{"compound": "orthorhombic TiWMoAl9", "space_group": "Fmm2", "system": "Zn_Al (next to 8 Al, 1 Mo, 1 Ti and 2 W), 1/27 substitution", "method": "GAM", "remark": "doubtful: it includes the strain energy of another functional's geometry", "energy of substitution [eV]": 0.07}
{"compound": "trigonal Pt3TeSSe4", "space_group": "P3m1", "system": "Bi_Se (site 4 of 4), 1/16 substitution", "method": "OFR2", "remark": "doubtful: it includes the strain energy of another functional's geometry", "energy of substitution [eV]": 0.22}
{"compound": "ZnGa2O4", "space_group": "Imma", "system": "Mg substituting for Zn, 1 in 4", "method": "HSE", "energy of substitution [eV]": -2.92}
{"compound": "hexagonal Ag2PdSn", "space_group": "P-6m2", "system": "Li_Pd, 1/9 substitution", "method": "r²SCAN", "energy of substitution [eV]": -0.69}
{"compound": "cubic barium zirconate", "system": "Rh_Zr, 1/7 substitution", "method": "PET-OMat-S (machine-learned potential)", "energy of substitution [eV]": 8.38}
{"compound": "monoclinic Cs2PdSb2", "space_group": "C2/c", "system": "Pt_Pd, 1/6 substitution", "method": "LAK", "remark": "doubtful: it includes the strain energy of another functional's geometry", "energy of substitution [eV]": -0.23}
{"compound": "monoclinic KInP2S7", "space_group": "C2", "system": "Ge_P, 1/6 substitution", "method": "LDA", "remark": "doubtful: it includes the strain energy of another functional's geometry", "energy of substitution [eV]": 0.93}
{"compound": "tetragonal La4Ag3Sn", "space_group": "I4/mmm", "system": "Bi_Sn, 1/4 substitution", "method": "SevenNet-0 (machine-learned potential)", "energy of substitution [eV]": -0.33}
{"compound": "tetragonal Sr3Nb2O7", "space_group": "I4/mmm", "system": "vanadium substituting for Nb, 1/4 substitution", "method": "GGA-PBEsol", "remark": "doubtful", "energy of substitution [eV]": -0.15}
{"compound": "monoclinic BaMgAg2In2", "space_group": "C2/m", "system": "Rb_Ba, 1/4 substitution", "method": "HSE", "remark": "doubtful: it includes the strain energy of another functional's geometry", "energy of substitution [eV]": 1.29}
{"compound": "ilmenite-type magnesium metagermanate", "system": "In_Mg, 1/8 substitution", "method": "GGA-PBEsol", "energy of substitution [eV]": 4.93}
{"compound": "Ba2AgZn7", "space_group": "P-4m2", "system": "Au substituting for Zn (site 3 of 5), 1 in 28", "method": "GGA-PBEsol", "energy of substitution [eV]": -0.73}
{"compound": "trigonal Al4TeSe2S", "space_group": "P3m1", "system": "I_S, 1/4 substitution", "method": "LDA", "remark": "doubtful: it includes the strain energy of another functional's geometry", "energy of substitution [eV]": 1.20}
{"compound": "tetragonal Sn2Ge5Si5", "space_group": "P-4m2", "system": "Ga_Sn, 1/4 substitution", "method": "HSE", "remark": "doubtful: it includes the strain energy of another functional's geometry", "energy of substitution [eV]": 0.07}
{"compound": "hexagonal ZrMn6Sn6", "space_group": "P6/mmm", "system": "In_Sn (site 2 of 3), 1/18 substitution", "method": "optB86b-vdW", "remark": "doubtful: it includes the strain energy of another functional's geometry", "energy of substitution [eV]": 0.35}
{"compound": "trigonal Ir2Pt", "space_group": "P-3m1", "system": "Ni_Pt, 1/9 substitution", "method": "r²SCAN", "energy of substitution [eV]": -0.20}